First-principles data

crystal  case  method  remark  result
reaction Mo((CH3)3CN)2(N(CH3)2)* → Mo((CH3)3CN)(N(CH3)2)* + (CH3)3CN* on Mo/Si-terminated tetragonal MoSi2(110)  -  harmonic transition-state theory on optB88-vdW//rev-vdW-DF2  the same calculation in rev-vdW-DF2 missed its lab check on barriers; the saddle has no imaginary mode on a rigid slab  log10 of the forward rate constant in s⁻¹ (200 °C) 5.1; log10 of the forward rate constant in s⁻¹ (300 °C) 6.4; log10 of the forward rate constant in s⁻¹ (400 °C) 7.3; log10 of the backward rate constant in s⁻¹ (300 °C, per site at unit coverages) -1.7
m-hafnium oxide  nearest-neighbor Zr(Hf)–Cu(i) pair, charge +2, spin 1/2, about C1 symmetry, nucleus: Cu with 4 O at 1.90 to 1.91 Å and 2 Hf at 2.55 Å, part of the defect and with the most spin  PBEsol on HSE06 geometries  transition-metal guests' couplings missed their lab check; much of the isotropic part may be the PAW potential's error; the orbital term is left out, and may be large  isotropic ⁶³Cu hyperfine coupling a -239 MHz
molybdenum disulfide  PKA on the S sublattice, 2H phase, Mo coordination 3, 150 atoms, 0 K, r2SCAN+rVV10 a and c, Miller-Bravais recoil direction [-0.18 -0.82 1 0.12], 50° from the nearest bond, impact parameter 0.8 Å relative to the Mo atom 3.9 Å ahead, one trajectory, recoil energy 24.8 eV  r2SCAN meta-GGA  not checked against measurements  energy stored in the relaxed damage 6.01 eV
gas-phase reaction Mo(NH2)2Cl3 + NH3 → Mo(NH2)3Cl2 + HCl  -  transition-state theory with Eckart tunneling on ωB97M-V//ωB97X-D3(BJ)  this method missed its lab check on rates  log10 of the reaction probability per collision (100 °C, high-pressure limit) -5.5; log10 of the reaction probability per collision (200 °C, high-pressure limit) -5.3; log10 of the reaction probability per collision (300 °C, high-pressure limit) -5.2; log10 of the reaction probability per collision (400 °C, high-pressure limit) -5.1
the reaction WOCl4* → WCl4* + O* on Si-terminated tetragonal WSi2(112) precovered with 6.4 Cl per nm²  1.24 nm² cell  RPBE//rev-vdW-DF2  the surface itself rearranges; the layer has a lower arrangement that the search missed; the saddle has no imaginary mode on a rigid slab; the layer rearranges into a higher form than its reference, and a lower one may exist; may include a further rebuilding of the surface; DFT didn't follow the whole path; the saddle is mainly another motion than the bond's breaking; the reactant is unbound in this method, so this means little  activation barrier from the adsorbed reactant 2.74 eV
transition state 2 along the aqueous OH⁻ + N(CH3)4⁺ pathway cleaving Si-N in Si(NH2)F2-NHSiH3, a cluster representing silicon nitride  3 further explicit waters, etchant at 1 mol/L, its parts already together, associative path; at this point: H transfer  B3LYP-D4/C-PCM  -  Si-N distance (bond to the leaving group) 1.945 Å; magnitude of the imaginary frequency 979 cm-1
a-InGaZnO4 cooled at a rate of 3 × 10¹² K/s  Ga atom (neighbours O at 1.82, 1.84, 1.88 and 1.89 Å; nearest metal Zn at 3.11 Å; 2.24 Å from the defect) at interstitial H (charge +1; as a hydroxyl; nearest metals Ga at 2.2 Å, Zn at 2.4 Å, Zn at 2.4 Å, Zn at 2.5 Å and In at 2.7 Å)  r²SCAN ΔSCF  not checked against measurements; a learned potential made the glass; without the cell's charged background, about 0.2 eV higher per unit of positive charge  core-level Ga 2p binding-energy shift (relative to its element's mean in the defect-free film) 0.26 eV
aqueous cleavage of the Al-N bond of Al(OH)2(H2O)-NHAl(OH)2(H2O) (a cluster model of AlN) by H2O2 (keeping its O-O bond)  with 3 extra explicit water molecules and 1 M etchant, route where the new group first attaches to the metal  DLPNO-CCSD(T)/CBS//B3LYP-D4 plus ωB97M-V/SMD solvation  this method missed its lab check; the metal has fewer neighbors than in many solids, so may react far more easily than its film; the metal may hold too few waters; ωB97M-V's barriers on metals are below measured ones; forms with a further bridge, which can be much lower, were left out  log10 of the Eyring rate per bond in s⁻¹ (25 °C, 1 mol/L of etchant) 0.9
clean InAs(111)B-2×2  reaction Ga(C2H5)3(g) → Ga(C2H5)2* + C2H5* (dissociative adsorption) at two atoms of one trimer (bare As and bare As), 1.92 nm² cell  HSE06-D3(BJ)//r²SCAN+rVV10  r2SCAN+rVV10 missed its lab check on barriers  activation barrier (from the adsorbed state) 1.57 eV; transition-state energy (relative to the separated reactants) 0.44 eV; overall barrier (largest rise from any state to a later one) 1.57 eV
β-Si3N4(0001) surface terminated with 6.0 NH2 and 6.0 NH per nm²  band of the twist of NH2 bonded to Hf and Si (mixed with the rock of NH2 bonded to Hf and Si; the lower in wavenumber of 2 such; one mode per cell) at the reacting site after the step N-H* + N-Hf(NH2)3* → (N)2Hf(NH2)2* + NH3 (earlier: HfCl4 binds at N-H and loses Cl as HCl, then NH3 replaces the grafted group's Cl with NH2, releasing HCl (three times)), 1.5 nm² surface cell  r²SCAN+rVV10  not checked against measurements; the product may have lower forms  infrared intensity (per cell, field normal to the surface) 67 km/mol
the reaction Zr(CH3)CpCl2* → ZrCpCl2* + CH3* on Al-terminated D023-ZrAl3(110)  -  optB88-vdW//rev-vdW-DF2  the same calculation in rev-vdW-DF2 missed its lab check  activation barrier from the adsorbed reactant 0.04 eV
interstitially incorporated Ge close to where the HfO2/SiO2 stack meets a strained Si0.75Ge0.25(001) layer pseudomorphic to Si  2.3 Å into the amorphous SiO2 from interface 4, the lower (001) face of Si0.75Ge0.25 against SiO2, bonded to 3 O at charge +2, bonded to 1 H + 1 O + 1 Si at charge 0  HSE06 hybrid DFT  one site in one model; shallow levels aren't counted; the defect moves or rebonds away from this site  stable charge across the gap of Si0.75Ge0.25 0.00 e
gaseous CrO2(OEt)2  name: diethoxodioxochromium  B2GP-PLYP-D3(BJ)//ωB97X-D3(BJ)  not checked against measurements; the double hybrid and the other functionals disagree; spin-contaminated; the ion is at best metastable  adiabatic ionization energy 12.77 eV
a-In-Zn-O (cation ratio In:Zn = 2:1)  O atom (bonded to 2 In and 2 Zn at 1.91 to 2.26 Å), pristine, quenched model 3  LAK on r²SCAN geometries  such values missed their lab check; a learned potential made the glass  quadrupole coupling C_Q of ¹⁷O 1.94 MHz
the reaction Al(N(CH3)2)I2* → Al(N(CH3)2)I* + I* on Al/Cu-terminated η2-CuAl(001) (axes b < c < a)  -  harmonic transition-state theory on rev-vdW-DF2  this method missed its lab check on barriers  log10 of the forward rate constant in s⁻¹ (200 °C) 9.4; log10 of the forward rate constant in s⁻¹ (300 °C) 10.0; log10 of the forward rate constant in s⁻¹ (400 °C) 10.4; log10 of the backward rate constant in s⁻¹ (300 °C, per site at unit coverages) 8.1; log10 of the reaction probability per collision from the gas (300 °C) 0.0
a-In-Zn-O (cation ratio In:Zn = 1:5)  Zn atom (neighbours O at 1.94, 2.01, 2.08 and 2.10 Å; nearest metal Zn at 2.89 Å; 5.36 Å from the defect) at an O vacancy holding one H (charge 0; as H on metal; the missing O was bonded to 3 In; nearest metals In at 2.1 Å, In at 2.2 Å, In at 2.8 Å, In at 3.5 Å and Zn at 3.6 Å)  LAK on r²SCAN geometries  a learned potential made the glass; it may ionize in a larger cell; this form is never the stable one in HSE06  net s spin on the atom (in its PAW sphere) 0.003 electrons; net p spin on the atom (in its PAW sphere) 0.002 electrons; net d spin on the atom (in its PAW sphere) 0.002 electrons